Calculated properties

When substitutional silver on the aluminum site (Ag_Al) in α-Al2O3 (charge +1, spin 1/2, about C1 symmetry, nucleus: O with 4 Al at 1.84 to 2.01 Å, 4.22 Å from the atom with the most spin) is calculated with r2SCAN on HSE06 geometries, the electric quadrupole interaction constant eQV_zz/h of O-17 is 2.05 MHz and the spin-up minus spin-down electron count in the atom's Voronoi cell is 0.021 electrons.
When an In atom (bonded to 6 O; 3.52 Å from the defect) at an O vacancy holding one H (charge +1; as H on metal; the missing O was bonded to 4 In; nearest metals In at 2.2 Å, In at 2.4 Å, In at 2.6 Å, In at 2.7 Å and Ga at 2.9 Å) in amorphous indium gallium oxide with an atomic In:Ga ratio of 3:1 is calculated with HSE06 on r2SCAN geometries (remark: such values missed their lab check, which had only other elements; a learned potential made the glass), the QCC C_Q for In-115 is 179 MHz.
When gaseous Hf(NEtMe)3 (name: tris(ethylmethylamido)hafnium) is calculated with binary-encounter-Bethe (BEB) theory on G0W0 levels//ωB97X-D3(BJ) (remark: not checked against measurements), the total cross section for ionization by electron impact at 8 eV is 0.923 Å², the total cross section for ionization by electron impact at 10 eV is 2.52 Å², the total cross section for ionization by electron impact at 12 eV is 4.31 Å², the total cross section for ionization by electron impact at 15 eV is 8.55 Å², the total cross section for ionization by electron impact at 20 eV is 17.5 Å² and the total cross section for ionization by electron impact at 30 eV is 30.0 Å².
We ran HSE06 ΔSCF on r2SCAN+rVV10 geometries on an N atom (in C6H18N3Ti; bonded to 2 C and Ti; accepting an H bond from O; one of 3 alike) of the adsorbed product of the step O-H* + Ti(NMe2)4 → O-Ti(NMe2)3* + HNMe2 on hydroxylated hexagonal La2O3(0001) surface at a coverage of 10.0 OH nm⁻² (adsorbed at an areal density of 0.83/nm²) (remark: its lab check passed, but had no case like this; one of several forms of this termination; the surface is metastable, as it has a lower form; the product may have lower forms; a little less sure, as it converged slowly) and found that its BE(N 1s) relative to E_vac of the surface prior to adsorption (single-line experimental calibration) is 401.31 eV.
When the reaction Cu(P(CH3)3)(acac)* → Cu(P(CH3)3)* + acac* on Al-terminated θ-CuAl2(001) precovered with 2.7 CH3CH(CH2)CH3 per nm² (1.83 nm² cell, acac: acetylacetonate) is calculated with r2SCAN+rVV10//rev-vdW-DF2 (remark: the same calculation in rev-vdW-DF2 missed its lab check on clean surfaces' barriers; the surface itself rearranges; a bond is so stretched that an adsorbate may be little more than its pieces; the layer rearranges into a higher form than its reference, and a lower one may exist; an adsorbed state may be short-lived; it may split as it lands; the search may have missed a lower arrangement of the layer; no saddle, as the path falls straight to the products), the barrier along the proposed path, relative to the adsorbed reactant is 0.17 eV.
When substitutional vanadium on the aluminum site in Ru2Al3 (space group I4/mmm) (lowest of the nonequivalent sites, elemental-reference or zero-vacancy-energy bounds for the rich limits, equilibrium with other compounds disregarded) is calculated with PBEsol on r2SCAN geometries (remark: not checked against measurements), the heat of solution of bulk vanadium at the Ru-rich limit is -0.64 eV and the heat of solution of bulk vanadium at the Al-rich limit is 0.48 eV.
We ran HSE06 on r2SCAN geometries on an O atom (bonded to 1 In and 2 Ga; 2.91 Å from the defect) at interstitial H (charge +1; as a hydroxyl; nearest metals Ga at 2.3 Å, Ga at 2.4 Å, Ga at 2.7 Å, Ga at 3.0 Å and Ga at 3.0 Å) in amorphous mixed oxide of indium, gallium and zinc in the atomic proportions 1:4:1 (remark: such values missed their lab check; a learned potential made the glass) and found that its ¹⁷O QCC (C_Q) is 5.59 MHz.
When a Ga atom (neighbours O at 1.82, 1.84, 1.88 and 2.00 Å; nearest metal Ga at 3.01 Å; 4.82 Å from the defect) at an O vacancy (charge +1; the missing O was bonded to 1 In and 2 Ga; nearest metals Ga at 1.8 Å, In at 2.0 Å, Ga at 2.2 Å, Zn at 3.0 Å and In at 3.2 Å) in amorphous In-Ga-Zn oxide (In:Ga:Zn = 2:3:1) is calculated with LAK on r2SCAN geometries (remark: a learned potential made the glass; this form is never the stable one in HSE06), the s-like net spin within the atom's PAW radius is 0.003 electrons, the atomic p spin population (PAW sphere) is 0.003 electrons and the d-projected spin population within the atomic PAW sphere is 0.001 electrons.
When an O atom (bonded to 1 In and 2 Ga; 3.31 Å from the defect) at interstitial H (charge -1; as a hydroxyl; nearest metals Zn at 2.3 Å, Zn at 2.4 Å, Ga at 2.7 Å, Zn at 2.9 Å and Ga at 3.0 Å) in amorphous mixed oxide of indium, gallium and zinc in the atomic proportions 2:1:3 is calculated with LAK on r2SCAN geometries (remark: such values missed their lab check; a learned potential made the glass; it may ionize in a larger cell; metals trap two of the electrons, and in HSE06 such forms are almost never as stable as charge +1), the ¹⁷O QCC (C_Q) is 4.59 MHz.
When an O atom (bonded to 1 In, 1 Ga and 2 Zn at 1.87 to 2.14 Å) (the higher in coupling of 2 such) in amorphous mixed oxide of indium, gallium and zinc in the atomic proportions 1:1:4 (melt-quench model no. 5, without defects) is calculated with r2SCAN with semicore states (remark: such values missed their lab check; a learned potential made the glass), the ¹⁷O QCC (C_Q) is 2.98 MHz.
When an O atom (bonded to 3 In; 3.11 Å from the defect) at interstitial H (charge -1; as H on metal; nearest metals Zn at 1.6 Å, In at 2.3 Å, In at 2.6 Å, Zn at 3.7 Å and Ga at 3.7 Å) in amorphous In-Ga-Zn oxide (In:Ga:Zn = 3:1:1) is calculated with LAK on r2SCAN geometries (remark: such values missed their lab check; a learned potential made the glass; usually not the lowest form at this charge; includes a lasting rearrangement of the glass), the ¹⁷O QCC (C_Q) is 3.63 MHz.
When substitutional tin on the niobium site (Sn_Nb) in ferroelectric LiNbO3 (space group R3c) (dopant-favourable growth limit, (Δμ_Sn, Δμ_Nb) = (-3.41, -7.72) eV with respect to the elements) is calculated with r2SCAN with HSE06 band edges (remark: not checked against measurements), the formation energy at the VBM for charge state +2 is -0.10 eV and the formation energy at the VBM for charge state +1 is 0.88 eV.